Calculated properties

r2SCAN+U and HSE06 predicts that Mn3Cr3O8 (C2/m) has a highest polar longitudinal frequency of 710 cm-1. r²SCAN gives SiPN₃ (P2₁) (evaluated at temperature T = 600 K) a lattice thermal conductivity of 44 W/(m K), an isotopically pure lattice thermal conductivity of 44 W/(m K), a lattice thermal conductivity in 100 nm grains of 21 W/(m K), a lattice thermal diffusivity of 15 mm²/s, an isochoric heat capacity of 2.99 MJ/(m³ K) and a heat capacity weighted anharmonic linewidth percent of frequency of 0.85. r²SCAN gives SrWON₂ (Pca2₁) an electronic permittivity of 7.63, an ionic permittivity of 30.5, a refractive index of 2.76, a birefringence of 0.363, a reflectance below the gap of 0.219 and an electronic polarisability of 10.7 Å³ per formula unit. r²SCAN gives BaBiO₂(NO₃) (Cm) a refractive indices for light polarised (at θ = 1° from z and φ = 0° from x) of 1.797, a refractive indices for light polarised (along b) of 1.812 and a refractive indices for light polarised (along a) of 1.907. r²SCAN predicts that gamma-MoNi₃ has a mean phonon frequency (Mo) of 189 cm-1 and a mean phonon frequency (Ni) of 208 cm-1. r²SCAN predicts that PrZnSbO (P4/nmm) (evaluated at temperature T = 300 K) has a median free path (heat carriers) of 13 nm, a median speed (heat carriers) of 2.0 km/s and a median lifetime (heat carriers) of 7.3 ps. r2SCAN + SOC gives Ge₃As₂P (C2/m) (remark: The undoped crystal's own electrons and holes change the coefficient by 10 μV/K or more up to 10¹⁸ per cm³ at 600 K and up to 10¹⁹ at 900 K, and the second set's often at heavier doping and lower temperature too. Those values hang on the gap, and on giving electrons and holes the same relaxation time. r2SCAN usually makes a gap too narrow. HSE06 gives these bands a gap of 0.98 eV) a undoped Seebeck coefficient (best conducting, 600 K) of 382 μV/K, a undoped Seebeck coefficient (best conducting, 900 K) of 243 μV/K, a undoped Seebeck coefficient (second, 600 K) of -192 μV/K, a undoped Seebeck coefficient (second, 900 K) of -142 μV/K, a undoped Seebeck coefficient (third, 600 K) of -691 μV/K and a undoped Seebeck coefficient (third, 900 K) of -544 μV/K. r2SCAN+rVV10 predicts that BaSr₃Te₄ (Pm3̄m) (evaluated at temperature T = 300 K) has a frequency below which heat is carried in 100 nm grains (50%) of 59 cm-1 and a frequency below which heat is carried in 100 nm grains (90%) of 88 cm-1. r²SCAN gives ZrRhSi (Pnma) a resistivity at 300 K of 74 μΩ cm. r2SCAN + SOC predicts that SrNb₈O₁₄ (Pbam) (remark: The undoped crystal's own electrons and holes change the coefficient by 10 μV/K or more up to 10¹⁸ per cm³ at 300 K, up to 10²⁰ at 600 K and up to 10²¹ at 900 K, and the second set's often at heavier doping and lower temperature too. Those values, of which some even have their sign reversed, hang on the gap, and on giving electrons and holes the same relaxation time. r2SCAN usually makes a gap too narrow. HSE06 gives these bands a gap of 0.92 eV) has a undoped conductivity over relaxation time (c, 300 K) of 0.0042 ×10¹⁸ per Ω m s, a undoped conductivity over relaxation time (c, 600 K) of 0.50 ×10¹⁸ per Ω m s and a undoped conductivity over relaxation time (c, 900 K) of 2.9 ×10¹⁸ per Ω m s. r2SCAN+U gives Ca₂MnInO₅ (P2₁) (evaluated at temperature T = 300 K) a frequency below which heat is carried (50%) of 75 cm-1 and a frequency below which heat is carried (90%) of 286 cm-1. r2SCAN+rVV10 gives CrTi2S6 (C2/m) a highest phonon frequency of 382 cm-1, a mean phonon frequency of 237 cm-1, a Debye temperature of the mean phonon frequency of 455 K, a widest phonon gap of 0 cm-1, a zero point energy of 44.1 meV/atom and an isochoric specific heat at 298 K of 0.586 J/(g K). r2SCAN+U predicts that MnGe(BO₃)₂ (R3̄) has an energy above hull of 0.0 meV/atom and a density of 4.42 g/cm³. r2SCAN and r2SCAN+rVV10 gives CsTbCdTe₃ (Cmcm) a highest polar longitudinal frequency of 173 cm-1. HSE06 + SOC predicts that p-type carriers in bismuth pyrotitanate (C2/m) has a highest power factor over relaxation time (300 K) of 8.5 ×10¹⁰ W/(m K² s), a highest power factor over relaxation time (600 K) of 20 ×10¹⁰ W/(m K² s) and a highest power factor over relaxation time (900 K) of 29 ×10¹⁰ W/(m K² s). r²SCAN gives TiMnIrGe (F-43m) (at 600 K) a lattice thermal conductivity of 6.0 W/(m K), an isotopically pure lattice thermal conductivity of 6.1 W/(m K), a lattice thermal conductivity in 100 nm grains of 4.6 W/(m K), a lattice thermal diffusivity of 2.0 mm²/s, an isochoric heat capacity of 3.04 MJ/(m³ K) and a heat capacity weighted anharmonic linewidth percent of frequency of 1.1.